Task: estimate the HSE result for Ba₂CaSr in Cmm2, orthorhombic (remark: doubtful: it includes the strain energy of another functional's geometry).
Answer: formation energy 0.06 eV/atom

Task: estimate the optB88-vdW result for MgNi₂O₃ in C2/m, monoclinic.
Answer: net magnetic moment 0.00 μB/atom

Q: What does SG4 give for F₆Na₂Sn in P3̄1m, trigonal (remark: without LO-TO splitting)?
A: The highest zone-center phonon frequency is 545 cm-1.

Q: What does r²SCAN give for MgRh₄Zn₃Zr₄ in I4mm, tetragonal (-1.6% strain applied along the [001] axis)?
A: The lattice constant a is 4.640 Å, the lattice constant c is 18.49 Å, the density is 8.319 g/cm³, the mean distance to the nearest neighbour is 2.715 Å, the shortest distance from Zr to its first shell of neighbours is 2.739 Å and the longest distance from Zr to its first shell of neighbours is 3.551 Å.

Q: What does r²SCAN give for NaLiSrBr4 in Cm (at 2 GPa)?
A: The computed band gap is 5.06 eV.

Task: estimate the r²SCAN-L result for Ca₂MgS₃ in Cc, monoclinic.
Answer: formation energy -1.90 eV/atom

Task: estimate the Stillinger-Weber (force field) result for HgSe₂Te₂Zn₃ in R3m, rhombohedral (+2% strain applied along the [11̄00] axis) (remark: without LO-TO splitting).
Answer: highest zone-center phonon frequency 309 cm-1

Q: What does MACE-MPA-0 (machine-learned potential) give for AgCuIn₂S₂Se₂ in P1, triclinic?
A: The formation energy is -0.45 eV/atom.